1. bare Rh(111), surface Rh atom (bonded to 9 Rh, and to C and Al of the adsorbate; 0.2 Å above the adsorbate-free surface's top heavy atom) beside intact adsorbed AlMe2Cl, coverage 1.01 per nm²: RPBE ΔSCF on r²SCAN+rVV10 geometries (remark: its lab check passed, but had no case like this; partly dissociated, with a bond stretched by over 18%; at best metastable, as a reacted form is lower) core-level Rh 3d5/2 binding energy (from the Fermi level, calibrated to one measured line) 307.17 eV, core-level Rh 3d5/2 binding-energy shift (relative to the substrate's own line) -0.05 eV